Task: estimate the PBEsol ΔSCF on r²SCAN+rVV10 geometries result for an F atom (bonded to C, and to Ru of the surface; F-C 1.41 Å, F-surface Ru 2.41 Å) of intact adsorbed hexafluorobutadiene on clean Ru(0001) (surface concentration Γ = 0.99 nm⁻²) (remark: its lab check passed, but had no case like this).
Answer: core-level F 1s binding energy (from the Fermi level, calibrated to one measured line) 685.77 eV

Q: What does rev-vdW-DF2 give for an ordered monolayer of the thiol C8H18S (R-SH → RS* + ½ H2, R = octyl) on clean Co(0001) (3.81 molecules/nm², 1 per cell) (remark: this kind of calculation missed its lab check)?
A: The monolayer thickness (from the uncoated surface's top atom to the molecules', not counting H) is 8.8 Å.

Q: What does LAK on r²SCAN geometries give for an In atom (bonded to 5 O; 2.48 Å from the defect) at interstitial H (charge -1; as a hydroxyl; nearest metals In at 2.5 Å, In at 2.5 Å, In at 2.6 Å, Zn at 2.9 Å and Ga at 3.1 Å) in InGaZnO4 in the amorphous phase (remark: such values missed their lab check, which had only other elements; a learned potential made the glass; metals trap two of the electrons, and in HSE06 such forms are almost never as stable as charge +1; includes a lasting rearrangement of the glass; the sign means little, as η is near 1)?
A: The quadrupole coupling C_Q of ¹¹⁵In is 301 MHz.

Task: estimate the PBEsol on HSE06 geometries result for N on Si's site in zinc-blende SiGe (space group F-43m) (an ordered alloy, charge 0, spin 1/2, about Td symmetry, nucleus: Ge with 1 N at 2.13 Å and 3 Si at 2.44 Å, with the most spin, mean of 4 alike).
Answer: net spin on the atom (in its Voronoi cell) 0.082 electrons

Task: estimate the rev-vdW-DF2//r²SCAN+rVV10 result for the reaction 1/2 H2(g) → H(surface) on H/Cu(111) with 6.1 H atoms nm⁻² adsorbed on the originally clean surface (surface unit cell of 0.66 nm²) (remark: r2SCAN+rVV10 missed its lab check).
Answer: mean reaction energy (from zero up to this coverage) -0.21 eV and mean reaction energy (from 4.6 per nm² up to this coverage) -0.23 eV

Q: What does r2SCAN meta-GGA give for wz-Al0.67Sc0.33N with Ge and compensating vacancies on 12.5% and 4.17% of the cation lattice sites, respectively (zero stress, one Al24Sc16Ge6N48 special quasirandom structure (SQS))?
A: The static permittivity perpendicular to c (at fixed strain) is 9.94 and the static permittivity along c (at fixed strain) is 13.12.

Task: estimate the non-spin-polarized r²SCAN+rVV10//rev-vdW-DF2 in VASP result for the ligand-dissociation step Mo(cyclo[C(CH2)CHCHCHCHCH])* ⟶ Mo* + cyclo[C(CH2)CHCHCHCHCH]* at the Mo(110) surface (remark: the same calculation in rev-vdW-DF2 missed its lab check; these minima needn't be the lowest).
Answer: forward barrier from the local minimum just before the transition state 0.149 eV and reverse barrier from the local minimum just after the transition state 0.545 eV

Task: estimate the rev-vdW-DF2 result for the reaction AlH3* → AlH2* + H* on Al-terminated RuAl(100) (remark: this method puts whole depositions too far uphill).
Answer: reaction energy (each species adsorbed separately) 0.36 eV

Q: What does harmonic transition-state theory on RPBE//rev-vdW-DF2 give for the reaction cyclo[C(CH2CH3)CH2CH2CHCH]* → EtCpH* + H* on Si-terminated IrSi(011) (axes b < a < c) (EtCpH: 1-ethylcyclopentadiene)?
A: The log10 of the forward rate constant in s⁻¹ (200 °C) is 1.1, the log10 of the forward rate constant in s⁻¹ (300 °C) is 3.2, the log10 of the forward rate constant in s⁻¹ (400 °C) is 4.7 and the log10 of the backward rate constant in s⁻¹ (300 °C, per site at unit coverages) is 3.6.

Task: estimate the PBE0-D3(BJ)/SMD//B3LYP-D4 result for the reaction Si(OSiH3)2(OH)-OSiH3 + HO2⁻ (aq, Si-O cleavage, anion O-O bond kept, SiO2 cluster model) (3 added explicit waters, c(etchant) = 1 mol/L, along the associative path) (remark: this method missed its lab check; the change with temperature is unreliable).
Answer: log10 of the Eyring rate per bond in s⁻¹ (80 °C, 1 mol/L of etchant) 2.4

Q: What does B2GP-PLYP-D3(BJ)//ωB97X-D3(BJ) give for cleavage of the CH3CF2CF2–F bond in gas-phase CF3CF2CH3 (parent molecule: 1,1,1,2,2-pentafluoropropane) (remark: not checked against measurements)?
A: The bond dissociation energy at 0 K is 5.28 eV.

Task: estimate the r²SCAN (VASP) result for Sn_As at the ESF on the (111) plane in cubic GaAs (gallium arsenide) (space group F-43m, #216) (defect charge of -1).
Answer: Bader charge of Sn (on the site nearest the fault plane) -0.1 e, shortest Sn-Ga distance (on the site nearest the fault plane) 2.531 Å, displacement of Sn off its site (on the site nearest the fault plane) 0.00 Å, Bader charge of Sn (far from the fault) -0.1 e, shortest Sn-Ga distance (far from the fault) 2.531 Å and displacement of Sn off its site (far from the fault) 0.00 Å

Q: What does CCSD(T)//PBE0-D3(BJ) give for the gas-phase reaction SiH3CH2CHCH2 → CH3CHCH2 + SiH2 (remark: the same calculation in ωB97M-V missed its lab check on main-group barriers)?
A: The activation enthalpy at 298 K (one step) is 280.6 kJ/mol.

Q: What does harmonic transition-state theory on optB88-vdW//rev-vdW-DF2 give for the reaction Al(C2H5)2(Cp)* → Al(C2H5)(Cp)* + C2H5* on Al/Rh-terminated RhAl(110) (remark: the same calculation in rev-vdW-DF2 missed its lab check on barriers)?
A: The log10 of the forward rate constant in s⁻¹ (200 °C) is 10.4, the log10 of the forward rate constant in s⁻¹ (300 °C) is 10.8, the log10 of the forward rate constant in s⁻¹ (400 °C) is 11.2, the log10 of the backward rate constant in s⁻¹ (300 °C, per site at unit coverages) is 7.9 and the log10 of the reaction probability per collision from the gas (300 °C) is 0.0.

Q: What does RPBE give for 6-atom Ru nucleus on a Ti(0001) substrate (unreacted with the surface) (remark: the same calculation in r2SCAN+rVV10 missed its lab check; the slab's magnetism may be an artefact)?
A: The energy of the heaped or upright form less the flat-lying form is 8.08 eV.

Task: estimate the a collision-limit estimate on ωB97M-V//PBE0-D3(BJ) result for the gas-phase reaction Ge(CH2SiMe3)Cl3 → GeCl3 + CH2SiMe3 (remark: not checked against measurements).
Answer: log10 of an upper bound on the high-pressure rate constant in s⁻¹ (200 °C) -16.3, log10 of an upper bound on the high-pressure rate constant in s⁻¹ (300 °C) -9.8 and log10 of an upper bound on the high-pressure rate constant in s⁻¹ (400 °C) -5.3